r²SCAN+rVV10 predicts that Cs4LaAc3S8 (R-3m) has a mean atoms-in-molecules (AIM) charge on Cs of 0.79 e, a mean atoms-in-molecules (AIM) charge on La of 1.94 e, a mean atoms-in-molecules (AIM) charge on Ac of 2.07 e and a mean atoms-in-molecules (AIM) charge on S of -1.41 e.

r2SCAN predicts that Cu$_{4}$TiSc$_{3}$ (P4/mmm) has a mean atoms-in-molecules (AIM) charge on Sc of 1.49 e, a mean atoms-in-molecules (AIM) charge on Ti of 1.20 e and a mean atoms-in-molecules (AIM) charge on Cu of -1.42 e.

r²SCAN+rVV10 predicts that Bi$_{2}$ScNaK$_{2}$ (Ibam) has a mean atoms-in-molecules (AIM) charge on K of 0.76 e, a mean atoms-in-molecules (AIM) charge on Na of 0.77 e, a mean atoms-in-molecules (AIM) charge on Sc of 1.50 e and a mean atoms-in-molecules (AIM) charge on Bi of -1.89 e.

r²SCAN+rVV10 predicts that (H$_{3}$O)$_{2}$SnCl$_{6}$·8H$_{2}$O (P2$_{1}$/c) has a mean atoms-in-molecules (AIM) charge on Sn of 2.15 e, a mean atoms-in-molecules (AIM) charge on O of -1.25 e, a mean atoms-in-molecules (AIM) charge on H of 0.64 e and a mean atoms-in-molecules (AIM) charge on Cl of -0.63 e.

r²SCAN+rVV10 predicts that RuLa$_{6}$Sb$_{2}$ (P-62m) has a mean atoms-in-molecules (AIM) charge on La of 0.93 e, a mean atoms-in-molecules (AIM) charge on Ru of -2.02 e and a mean atoms-in-molecules (AIM) charge on Sb of -1.78 e.

r2SCAN gives indium orthovanadate (InVO$_{4}$) (C2/m) a mean atoms-in-molecules (AIM) charge on In of 2.03 e, a mean atoms-in-molecules (AIM) charge on V of 2.35 e and a mean atoms-in-molecules (AIM) charge on O of -1.09 e.

r2SCAN gives Pd$_{9}$Mg$_{2}$Te (P4/mmm) a mean atoms-in-molecules (AIM) charge on Mg of 1.62 e, a mean atoms-in-molecules (AIM) charge on Pd of -0.40 e and a mean atoms-in-molecules (AIM) charge on Te of 0.40 e.

r2SCAN predicts that Pt$_{5}$FeP (P4/mmm) has a mean atoms-in-molecules (AIM) charge on Fe of 1.10 e, a mean atoms-in-molecules (AIM) charge on Pt of -0.28 e and a mean atoms-in-molecules (AIM) charge on P of 0.32 e.

r²SCAN+U gives Ga$_{4}$Mn$_{3}$CaO$_{12}$ (Im-3) a mean atoms-in-molecules (AIM) charge on Ca of 1.63 e, a mean atoms-in-molecules (AIM) charge on Mn of 1.85 e, a mean atoms-in-molecules (AIM) charge on Ga of 2.03 e and a mean atoms-in-molecules (AIM) charge on O of -1.27 e.

r²SCAN+U predicts that PuAgKBr$_{5}$ (C2/c) has a mean atoms-in-molecules (AIM) charge on K of 0.88 e, a mean atoms-in-molecules (AIM) charge on Ag of 0.51 e, a mean atoms-in-molecules (AIM) charge on Pu of 1.95 e and a mean atoms-in-molecules (AIM) charge on Br of -0.67 e.

r2SCAN gives FeNiIr2 (I-4m2) a mean atoms-in-molecules (AIM) charge on Fe of 0.77 e, a mean atoms-in-molecules (AIM) charge on Ni of 0.17 e and a mean atoms-in-molecules (AIM) charge on Ir of -0.47 e.

r2SCAN gives Sr2(PO4)Cl (Pbcm) a mean atoms-in-molecules (AIM) charge on Sr of 1.67 e, a mean atoms-in-molecules (AIM) charge on P of 3.86 e, a mean atoms-in-molecules (AIM) charge on O of -1.59 e and a mean atoms-in-molecules (AIM) charge on Cl of -0.82 e.

r2SCAN predicts that Ti$_{3}$CaSr$_{2}$O$_{9}$ (P4/mmm) has a mean atoms-in-molecules (AIM) charge on Sr of 1.63 e, a mean atoms-in-molecules (AIM) charge on Ca of 1.65 e, a mean atoms-in-molecules (AIM) charge on Ti of 2.34 e and a mean atoms-in-molecules (AIM) charge on O of -1.33 e.

r²SCAN+rVV10 predicts that C18H18BNO (P-1) has a mean atoms-in-molecules (AIM) charge on C of -0.01 e, a mean atoms-in-molecules (AIM) charge on H of 0.04 e, a mean atoms-in-molecules (AIM) charge on B of 2.02 e, a mean atoms-in-molecules (AIM) charge on O of -1.16 e and a mean atoms-in-molecules (AIM) charge on N of -1.53 e.

r2SCAN gives YRu2Ge3 (Cmcm) a mean atoms-in-molecules (AIM) charge on Y of 1.72 e, a mean atoms-in-molecules (AIM) charge on Ru of -0.53 e and a mean atoms-in-molecules (AIM) charge on Ge of -0.22 e.

r2SCAN predicts that ZrHfAs$_{2}$Te$_{2}$ (Imm2) has a mean atoms-in-molecules (AIM) charge on Hf of 1.74 e, a mean atoms-in-molecules (AIM) charge on Zr of 1.68 e, a mean atoms-in-molecules (AIM) charge on As of -0.88 e and a mean atoms-in-molecules (AIM) charge on Te of -0.83 e.

r²SCAN+rVV10 predicts that Rb3Cd2Br3Cl4 (Immm) has a mean atoms-in-molecules (AIM) charge on Rb of 0.88 e, a mean atoms-in-molecules (AIM) charge on Cd of 1.16 e, a mean atoms-in-molecules (AIM) charge on Br of -0.67 e and a mean atoms-in-molecules (AIM) charge on Cl of -0.74 e.

r2SCAN predicts that GdWO4Br (P-1) has a mean atoms-in-molecules (AIM) charge on Gd of 2.24 e, a mean atoms-in-molecules (AIM) charge on W of 3.00 e, a mean atoms-in-molecules (AIM) charge on O of -1.13 e and a mean atoms-in-molecules (AIM) charge on Br of -0.70 e.

r2SCAN predicts that RhAg$_{7}$F$_{12}$ (R-3) has a mean atoms-in-molecules (AIM) charge on Ag of 0.89 e, a mean atoms-in-molecules (AIM) charge on Rh of 1.77 e and a mean atoms-in-molecules (AIM) charge on F of -0.67 e.

r2SCAN gives AlZrSc$_{6}$ (Cmmm) a mean atoms-in-molecules (AIM) charge on Sc of 0.84 e, a mean atoms-in-molecules (AIM) charge on Zr of -2.34 e and a mean atoms-in-molecules (AIM) charge on Al of -2.33 e.

r²SCAN+rVV10 gives C$_{5}$H$_{10}$Cl$_{4}$N$_{3}$O$_{2}$P$_{3}$ (P-1) a mean atoms-in-molecules (AIM) charge on C of 0.17 e, a mean atoms-in-molecules (AIM) charge on H of 0.04 e, a mean atoms-in-molecules (AIM) charge on P of 3.48 e, a mean atoms-in-molecules (AIM) charge on O of -1.37 e, a mean atoms-in-molecules (AIM) charge on N of -2.14 e and a mean atoms-in-molecules (AIM) charge on Cl of -0.62 e.

r2SCAN predicts that Y4ZnInAl2 (R-3m) has a mean atoms-in-molecules (AIM) charge on Y of 1.39 e, a mean atoms-in-molecules (AIM) charge on Zn of -1.23 e, a mean atoms-in-molecules (AIM) charge on In of -1.38 e and a mean atoms-in-molecules (AIM) charge on Al of -1.48 e.

r2SCAN predicts that Zn$_{2}$Ir$_{2}$CaB (P4/mmm) has a mean atoms-in-molecules (AIM) charge on Ca of 1.44 e, a mean atoms-in-molecules (AIM) charge on Ir of -0.73 e, a mean atoms-in-molecules (AIM) charge on Zn of 0.05 e and a mean atoms-in-molecules (AIM) charge on B of -0.08 e.

r2SCAN predicts that Zn$_{2}$Ag$_{2}$CaSr (P-3m1) has a mean atoms-in-molecules (AIM) charge on Sr of 1.39 e, a mean atoms-in-molecules (AIM) charge on Ca of 1.38 e, a mean atoms-in-molecules (AIM) charge on Ag of -0.99 e and a mean atoms-in-molecules (AIM) charge on Zn of -0.40 e.